r2SCAN+rVV10 run on P63mc AlN(11-20) on P-3m1 SrMg2N2(10-11), fit 3 finished: work of separation = 1.67 J/m², shortest distance across = 1.84 Å, interface dipole = 1.93 eV
r2SCAN+rVV10 run on tetragonal CuAlS2(110)/triclinic In4Sn3O12(001) finished: work of separation = 1.33 J/m², shortest distance across = 1.75 Å, interface dipole = 0.447 eV
r²SCAN run on IrSi/AlGaSb2(001) metal-semiconductor junction finished: interface energy = 0.710 J/m²
r²SCAN run on In/AlGaSb2(001) metal-semiconductor junction finished: interface energy = 0.280 J/m²
r2SCAN+rVV10 run on vertical GaSe/MoO3 heterostructure of monolayers (remark: unreliable, as it has next to no gap) finished: binding energy = 9.50 meV/Å², spacing = 3.08 Å, interface dipole = -0.858 eV
r²SCAN run on V3C [Cmcm, No. 63] finished: net moment = 0.00 μB per atom
HSE06 + spin-orbit coupling run on GaP0.9375Sb0.0625/Zn0.875Mg0.125S on GaP0.9375Sb0.0625(110) finished: hole barrier from the first layer into the second = 1.39 eV, calculated first layer's gap = 1.97 eV, calculated second layer's gap = 3.31 eV
r²SCAN run on Ti3O [P312, No. 149] finished: energy of formation = -1.52 eV per atom